| crystal | space group | case | method | remark | result |
|---|---|---|---|---|---|
| Zr2Cu2GeSiP2 | P-4m2 | - | HSE06 | - | density of states within about 0.4 eV of the Fermi energy 0.112 states/eV per atom |
| Pt5SSe9 | P3m1 | neutral Se interstitial, 45-atom cell, from the pure elements | PET-MAD-S 1.6 (machine-learned potential) | doubtful: it includes the strain energy of another functional's geometry | formation enthalpy 2.29 eV |
| GaAsO4 | C2221 | (110) surface, 5.0 Å film | HSE12s | - | computed Eg (direct) 5.886 eV |
| orthorhombic perovskite TiCaO₃ | - | copper-for-calcium substitution, 1 of 8 replaced | r2SCAN+D3(BJ)-ATM | - | substitutional energy 6.87 eV |
| Mg₁₂CSe₁₁ | R3, #146 | well-separated dopants | r2SCAN0 | doubtful: it includes the strain energy of another functional's geometry | E_int of the pair (< 0 for attraction) -0.281 eV |
| ordered ZnAl₀.₅Ga₁.₅Se₄ | R3̄m, #166 | - | HSE06 | - | mean atomic volume 21.7 A^3/atom |
| RuCo4Ni | Amm2 | - | WC | - | net spin moment 1.12 μB per atom |
| AlCr₂C MAX phase | P6₃/mmc, #194 | rhenium-for-aluminum substitution, 1 of 8 replaced | r2SCAN+rVV10 | doubtful | density of states within about 0.4 eV of the Fermi energy 0.606 states/eV per atom; spin polarisation near the Fermi level 11.01 %; total spin moment ms of the cell 6.27 μ_B; largest local magnetic moment (spin contribution) 1.852 μ_B |
| Hg | P6₃/mmc, #194 | cadmium on a lattice site (site 1 of 2), 6.25% Cd doping | r2SCAN | - | lattice parameter a 3.387 Å; cell length c 10.79 Å; mean dopant-site bond length (CN = 12) 3.343 Å; volumetric strain based on volume per atom -3.341 % |
| CuAg₆ | R3̄, #148 | - | MACE-MPA-0 (machine-learned potential) | - | mean atomic volume 17.3 A^3/atom |
| HfWSi | Pnma | Ni substituting for Si, 1 in 8 | HSE06 | - | density of states within about 0.4 eV of the Fermi energy 0.257 states/eV per atom |
| ZnNiPtTi | I4̄m2, #119 | (1 0 0) surface plane, slab thickness = 3.8 Å | rMS-RPBEl | doubtful | work function 4.37 eV |
| V₂Hf₂C₃ | C2/m, #12 | zirconium-for-hafnium substitution, 1 of 10 replaced | PBEsol | - | substitutional energy 0.09 eV |
| Zn₂Lu | Imma, #74 | (1 1 0) surface plane, slab thickness = 9.1 Å | PBEsol | - | density of states within about 0.2 eV of the Fermi energy 0.661 states/eV per atom |
| ordered TiNiCuIn₀.₅Al₀.₅ | P4̄m2, #115 | neutral titanium vacancy defect (14-fold site), supercell size: 32 atoms, reference: pure elements | r2SCAN+rVV10 | - | formation enthalpy 2.34 eV |
| Co₃Ru₅ | P3m1, #156 | - | PBEsol | - | C13 167.3 GPa; C33 544.8 GPa; C44 146.2 GPa; largest local magnetic moment (spin contribution) 1.405 μ_B; Poisson's ratio (Voigt–Reuss–Hill average) 0.265; vL (polycrystal) 6.721 km/s |
| ordered Cd₀.₃₇₅Hg₀.₅Zn₀.₁₂₅Te | Pm, #6 | neutral cadmium vacancy defect (site 2 of 3), supercell of 32 atoms | r2SCAN | - | computed maximum gap around the Fermi energy 0.327 eV; computed HOMO-LUMO energy gap ΔEHL 0.000 eV |
| Bi₃Sr₅O | Fmmm, #69 | neutral strontium-on-bismuth antisite defect (site 1 of 3), supercell of 36 atoms | PBEsol | - | average displacement of first-nearest-neighbor atoms away from the defect site 0.297 Å; maximum host-atom displacement 0.326 Å |
| GaIn₂Sb₃ | Imm2, #44 | (0 1 0) surface plane, slab thickness = 13.5 Å | PBEsol | - | CBM depth below vacuum 4.19 eV |
| Rh₆Mg₂C | Fm3̄m, #225 | phosphorus-for-carbon substitution, 1 of 4 replaced | PBEsol | - | density of states within about 0.4 eV of the Fermi energy 0.789 states/eV per atom |
| CaBiS2Cl | C2/m | Sb substituting for Bi, 1 in 6 | HSE06 | - | computed maximum gap around the Fermi energy 2.795 eV; computed HOMO-LUMO energy gap ΔEHL 2.795 eV |
| SnW₂TaS₈ | Imm2, #44 | neutral lithium interstitial, supercell of 24 atoms | r2SCAN+rVV10 | doubtful: the cells may differ in a second way, such as a distortion that only some of them made, so their differences needn't come from the stated change | maximum host-atom displacement 0.979 Å |
| PdNa₂H₆ | Fm3̄m, #225 | (1 1 1) surface plane, slab thickness = 12.5 Å | WC | - | ionisation energy 5.70 eV |
| Ti4Mn4Co4SnGe3 | P-43m | - | r2SCAN | - | mean atomic volume 12.4 A^3/atom |
| ordered Cd₀.₂Hg₀.₈Se₀.₂S₀.₈ | P1, #1 | - | LDA | doubtful: it includes the strain energy of another functional's geometry | E_mix (ref. CdHg₄Se₅ and CdHg₄S₅, both I4̄) 2.040 meV/atom |
| In₉Ag₃Ni₂Pd | P3m1, #156 | neutral indium vacancy defect (next to 3 Ag, 6 In, 1 Ni and 1 Pd), supercell of 45 atoms | r2SCAN+rVV10 | - | density of states within about 0.4 eV of the Fermi energy 0.304 states/eV per atom |
| Al₃Co₂Ti₃ | P6̄2m, #189 | - | HSE06 | - | computed bandgap energy 0.00 eV |
| MgCa₅ | P6̄m2, #187 | - | PBEsol | - | mean atomic volume 37.8 A^3/atom |
| h-InYO₃ | - | palladium-for-indium substitution, 1 of 6 replaced | r2SCAN | - | substitutional energy 4.30 eV |
| NaRb₂As | P6₃/mmc, #194 | - | PBEsol | - | enthalpy of formation -0.33 eV/atom |
| CuBaSbTe₃ | P2₁/m, #11 | - | SevenNet-0 (machine-learned potential) | without LO-TO splitting | highest phonon wavenumber at q = 0 (without LO–TO splitting) 141 1/cm |
| ordered Cd₀.₅Zn₀.₅Te | R3m, #160 | neutral tellurium-on-cadmium antisite defect (site 4 of 4), supercell size: 48 atoms, reference: pure elements | PBEsol+D3(BJ) | doubtful: it includes the strain energy of another functional's geometry | formation enthalpy 2.04 eV |